Calculated properties

When Ta<sub>3</sub>ZrSi<sub>4</sub>Te<sub>4</sub> [I4mm] (+2.4% biaxial strain in the (001) plane, other dimensions held) is calculated with r²SCAN+D3(BJ), the mean NN distance is 2.713 Å, the minimum first-shell coordination distance d<sub>min</sub> of Zr is 2.765 Å and the d<sub>max</sub> from Zr to its first coordination shell is 2.899 Å.
We ran r2SCAN meta-GGA on W<sub>3</sub>Ge [P4/mmm] (on the lattice of V3Ge) and found that its mean NN distance is 2.604 Å and its mean bond length between the W site and its 12 nearest neighbours is 2.676 Å.
When Zr<sub>2</sub>TiMgC [P4/mmm] (on the lattice of MgScZr2C) is calculated with r2SCAN meta-GGA, the mean NN distance is 2.485 Å and the mean bond length between the Ti site and its 2 nearest neighbours is 2.287 Å.
We ran GGA-PBEsol on WRh2 [Immm] (on the lattice of WCo2) and found that its mean NN distance is 2.544 Å and its mean bond length between the Rh site and its 12 nearest neighbours is 2.560 Å.